DFT results

1. (101)-oriented alpha-cristobalite SiO2 with 4.9 Q3 Si-OH surface sites per nm², band of the bend of CH bonded to two C and Ru (mixed with the C-C stretch of CH bonded to two C and Ru; the 4th highest in wavenumber of 5 such; 2 modes per cell) at the reacting site before the step O-Ru(C5H5)* + HCOOH → O-Ru(O2CH)* + CpH (earlier: RuCp2 binds at O-H and loses Cp as CpH), A_cell = 1.6 nm²: rev-vdW-DF2 (remark: not checked against measurements) absolute IR intensity A per cell (E-field perpendicular to the surface) 67 km/mol
2. initially clean monoclinic HfO2(-111) with 10.7 HBr per nm² adsorbed, A = 1.31 nm² per surface cell: r2SCAN+rVV10 (remark: a rebuilt layer, which a real surface needn't reach) initial-state mean Bader charge of the surface oxygen atoms that go on to bond 2 added H -1.25 e, mean net atomic charge (Bader) after modification, surface O with 2 added H neighbors -1.26 e